HfZrO4 (space group Pc), F on O's site next to interstitial H, polar orthorhombic phase, Hf and Zr in alternate (001) planes, charge -1, spin 1/2, on the O site with 1 Hf and 2 Zr at a mean 2.11 Å, about C1 symmetry, nucleus: Zr with 1 H at 2.04 Å, 6 O at 2.06 to 2.55 Å and 1 F at 2.50 Å, 3.51 Å from the atom with the most spin by r²SCAN on HSE06 geometries (remark: hardly checked against measurements for such a metal; this charge is never the stable one; the orbital term is left out, and may be large; the isotropic part lacks core polarization; in a test radical the isotropic part was over 25% off the all-electron value) → anisotropic component (A∥ − A_iso)/2 of the ⁹¹Zr hyperfine tensor -6.93 MHz
two-atom system of uncharged Na and Pb in free space, lowest potential curve found, separated-atom asymptote set to zero by scalar-relativistic ωB97M-V (remark: not checked against measurements) → interaction energy at a separation of 0.25 Å 8608.9 eV, interaction energy at a separation of 0.3 Å 5539.2 eV, interaction energy at a separation of 0.35 Å 3746.2 eV, interaction energy at a separation of 0.4 Å 2629.5 eV, interaction energy at a separation of 0.45 Å 1888.6 eV, interaction energy at a separation of 0.5 Å 1378.1 eV